Simulation summary

PET-MAD-S 1.6 (machine-learned potential) predicts that the (100) surface of CrB-type ScGa (4.0 Å slab) has a surface energy per unit area of 1.62 J/m².
DFT (PBEsol) predicts that ZnTeO3 (space group Pnma) has a ΔH_f of -1.20 eV per atom. When ZnTeO3 (amorphous) is measured, the formation enthalpy is -689.6 kJ/mol.
r2SCAN meta-GGA predicts that a neutral vacancy on the Ir sublattice (VIr) (8-fold site) in RuIr2NiAl4 (space group No. 99) (32-atom supercell) has an electronic density of states near the Fermi level (within about 0.4 eV) of 0.279 states/eV per atom.
DFT (PBEsol) gives Sr3NiAg (space group C2/m) (remark: without LO-TO splitting) a highest phonon wavenumber at q = 0 (without LO–TO splitting) of 275 cm⁻¹.
HSE06 hybrid DFT predicts that the (100) surface of CaAl2Te4 (space group No. 125) (4.0 Å slab) has a CBM depth below vacuum of 3.17 eV.
BEEF-vdW predicts that Ti3Se3S2Te (space group No. 8) has an atomic volume of 23.9 Å3/atom.
rSCAN gives a neutral B interstitial in TiTaCN (space group R3m) (28-atom cell) an electronic density of states near the Fermi level (within about 0.4 eV) of 0.317 states/eV per atom.
HSE06 hybrid DFT predicts that a film, in (010) orientation, of manganese orthogermanate (approximately 14 Å thick) (remark: not the ground state) has a magnetic moment of 1.43 Bohr magnetons per atom.
GW (G₀W₀@PBE) gives the (100) surface of ordered RbCl0.8I0.2 (space group No. 12) (6.8 Å slab) (remark: doubtful) a calculated energy band gap of 6.19 eV.
r2SCAN meta-GGA gives PdAu3Al4 (space group No. 9) an atomic volume of 16.7 Å3/atom.
r2SCAN meta-GGA predicts that the (101) surface of Sr5AgZn4 (space group No. 123) (7.5 Å slab) has an electronic density of states near the Fermi level (within about 0.2 eV) of 0.791 states/eV per atom.
DFT (PBEsol) gives the (0001) surface of Cr3C2 (space group R-3c) (9.1 Å film) an electronic density of states near the Fermi level (within about 0.2 eV) of 0.839 states/eV per atom.
r2SCAN meta-GGA predicts that a Sn dopant on a Ga site (SnGa) in a sheet of InGaSTe (sublattice concentration 1/9) (remark: doubtful) has a work function of 5.71 eV.
DFT (PBEsol) predicts that IrPTe (space group P21/c) has a K_0 of 161 GPa.
r2SCAN meta-GGA gives an Au dopant on a Cu site (AuCu) in ScCuGa2 (space group No. 63) (sublattice concentration 1/8) an electronic density of states near the Fermi level (within about 0.4 eV) of 0.367 states/eV per atom.
r2SCAN meta-GGA gives a Pb dopant on a Sn site (PbSn) in Sc5Ga2Sn (space group No. 69) (sublattice concentration 1/4) a ΔE_sub of 0.36 eV.
DD-r2SCANH gives a vanadium dopant on a Te site (site 1 of 2) in YAgTe2O8 (space group No. 82) (sublattice concentration 1/8) (remark: doubtful: the run may have ended in a false, metastable or unconverged electronic or spin state) a calculated maximum bandgap in the neighbourhood of the Fermi energy of 2.341 eV, a calculated occupied-unoccupied gap of 0.000 eV and a largest single-site spin moment (m_max) of 0.265 μB.
MACE-MPA-0 (machine-learned potential) gives Zr2Ta3Si4 (space group No. 14) (remark: without LO-TO splitting) a highest phonon wavenumber at q = 0 (without LO–TO splitting) of 446 cm⁻¹.
r2SCAN meta-GGA predicts that the (001) surface of YAgSi (space group No. 62) (11.9 Å slab) has a surface energy per unit area of 1.60 J/m².
r2SCAN meta-GGA predicts that a Zn dopant on an Ir site (ZnIr) in A15 Ti3Ir (sublattice concentration 1/8) has a ΔE_sub of 1.83 eV.
DFT (PBEsol) predicts that the (010) surface of Cr5Fe3 (space group No. 65) (9.9 Å slab) (remark: doubtful) has a surface energy per unit area of 3.31 J/m².
HSE06 hybrid DFT gives a Sb dopant on a S site (SbS) (2-fold site) in sodium metathioborate (space group No. 167) (sublattice concentration 1/24) a calculated maximum bandgap in the neighbourhood of the Fermi energy of 1.731 eV, a calculated occupied-unoccupied gap of 1.495 eV, a net magnetic moment of the simulation cell (spin only) of 1 μB and a largest single-site spin moment (m_max) of 0.193 μB.
r2SCAN meta-GGA predicts that a neutral Pt-on-Co antisite (next to 2 Co and 10 Pt) in Co3Pt13 (space group Amm2) (32-atom cell) has an average outward breathing displacement of the defect's nearest neighbours of 0.052 Å and a maximum change in position of a host atom of 0.103 Å.
optB88-vdW predicts that neutral Zr on the Hf site (ZrHf) in HfZrAs2S2 (space group No. 5) (30-atom supercell) has an electronic density of states near the Fermi level (within about 0.4 eV) of 0.185 states/eV per atom.